With r2SCAN meta-GGA, we obtain for rhombohedral Ba₄LuMn₃O₁₂ (No. 166) a magnetic Curie temperature of 48 K, a mean-field transition temperature TMF of 98 K, a θCW of -16 K, an energy span of the magnon dispersion of 35 meV, a spin wave stiffness parameter Dsw of 113 meV Å² and a magnetic exchange stiffness (Aex) of 0.34 pJ/m.
Calculations on R3m BaTiO3(11-20) on I4/mmm Bi2O2Se(103) with r2SCAN+rVV10 with HSE06 band edges yield a conduction band step from Bi₂O₂Se to BaTiO₃ of 0.99 eV.
Calculations on amorphous germanium-silicon-antimony-selenium (20 at.% Ge, 28 at.% Si, 18 at.% Sb and 34 at.% Se) with r2SCAN with HSE06's shift (remark: a learned potential made the glass; this method missed its lab check) yield a refractive index n at λ = 1550 nm of 3.492.
With r2SCAN meta-GGA, we obtain for amorphous cobalt-nickel-hafnium (59 at.% Co, 22 at.% Ni and 19 at.% Hf) (remark: a learned potential made the glass; the density missed its lab check) a mean coordination by solid-angle shells of 12.235 and a mean bond length by solid-angle shells of 2.604 Å.
With r2SCAN+SOC, we obtain for orthorhombic MoMnB₂ (No. 38) an orbital contribution to the Mn magnetic moment with spins oriented along the a axis of 0.031 μB and an orbital moment of Mn for c-axis magnetisation of 0.022 μB.
With r2SCAN+SOC, we obtain for tetragonal Sn₃O₄ (tritin tetroxide) (No. 135) a Seebeck coefficient at zero doping and T = 900 K of -652 uV/K.
Calculations on monoclinic Ca₃Au₂Ga₄ (No. 12) with r2SCAN meta-GGA yield a principal EFG component Vzz at the Au site of 43.6 ×10²¹ V/m², an asymmetry parameter η of the Au EFG tensor of 0.11, an unsigned quadrupole coupling constant (QCC) of Au of 577 MHz and a highest Au NQR frequency of 289 MHz.
Calculations on monoclinic Lu₂Hf₂O₇ (lutetium hafnate) (No. 12) with GW (G₀W₀@r2SCAN) yield a computed smallest direct gap of 6.66 eV, a computed band gap with SOC of 6.32 eV and a computed lowest direct energy gap with spin–orbit effects of 6.52 eV.
Calculations on interstitial H in Ba2TmNbO6 (Fm-3m) (in the growth that favours it most) with r2SCAN with HSE06 band edges yield a ΔHf (EF = E_VBM + Eg/2) of 0.66 eV.
Calculations on Ag3NpCl7 (Cm) with r2SCAN+rVV10 shifted to the HSE06 gap yield a n (λ = 589 nm, E at 16° to c) of 2.06.
Calculations on orthorhombic Mg₂Co₂Al (No. 71) with r2SCAN+SOC yield an orbital moment of Al for c-axis magnetisation of -0.003 μB and an Al orbital magnetic moment (spin quantization axis along b) of -0.003 μB.
Calculations on interstitial niobium in monoclinic aluminium niobate (under the most favorable growth conditions for the defect) with r2SCAN with HSE06 band edges yield a ΔHf (EF = E_VBM + Eg/2) of -0.24 eV.
Calculations on trigonal Ba₃TeS₂ (No. 164) with HSE06+SOC yield an intrinsic electron or hole concentration at 900 K of 3e+14 cm⁻³.
With r2SCAN meta-GGA, we obtain for trigonal NaTeF₆ (No. 149) an effective mass of holes in the a–b plane of 7.0 mₑ and a c-axis hole effective mass of 10 mₑ.
With r2SCAN+rVV10, we obtain for La3Au3Bi4 (I-43d) a principal EFG component Vzz at the Au site of -2.87 ×10²¹ V/m² and an asymmetry parameter η of the Au EFG tensor of 0.00.
With r2SCAN+rVV10, we obtain for trigonal BaMg₂Sb₂(0001)/trigonal SiO₂(011̄1) a work of separation of 0.88 J/m² and an interface dipole of -0.33 eV.
Calculations on monoclinic Pd₃Pt₂In₄ (No. 12) with r2SCAN meta-GGA yield a principal EFG component Vzz at the Pt site of 12.1 ×10²¹ V/m² and an asymmetry parameter η of the Pt EFG tensor of 0.10.
Calculations on a phosphorus vacancy in chalcopyrite BeGeP₂ with HSE06 hybrid DFT yield a (1+/0) CTL above the VBM of 0.56 eV, a donor ionization energy (1+/0) of 1.06 eV, an acceptor ionization energy (0/1-) of 1.08 eV and a (0/1-) CTL below the CBM of 0.54 eV.
Calculations on La4NiSn (P21/m) with r2SCAN meta-GGA yield a principal EFG component Vzz at the Ni site of 6.92 ×10²¹ V/m², an asymmetry parameter η of the Ni EFG tensor of 0.64, an unsigned quadrupole coupling constant (QCC) of Ni of 27.1 MHz, a highest Ni NQR frequency of 14.5 MHz, a principal EFG component Vzz at the Sn site of -5.41 ×10²¹ V/m² and an asymmetry parameter η of the Sn EFG tensor of 0.34.
Calculations on BaPd(SeO3)2 (C2/c) with r2SCAN+SOC yield an undoped conductivity σ divided by scattering time τ at 900 K of 6.3e-05 ×10¹⁸ per Ω m s.
Calculations on Bi2Te2Se on WS2 with r2SCAN+rVV10 with HSE06 band edges yield a conduction band step from WS₂ to Bi₂Te₂Se of -1.296 eV.
Calculations on a neutral aluminum vacancy in Cr₄AlB₆ MAB phase (Al-rich) with r2SCAN meta-GGA (remark: ends as Cr on Al's site, 4.2 Å from a vacancy of Cr) yield a defect formation energy of 2.20 eV.
Calculations on tetragonal Ba₄Bi₂N (No. 139) with r2SCAN+SOC yield a MAE per unit volume of 0.080 MJ/m³ and a MAE of 0.13 meV per magnetic atom.
Calculations on V2WAl (P4/mmm) with r2SCAN meta-GGA yield an E_above_hull of 59 meV per atom.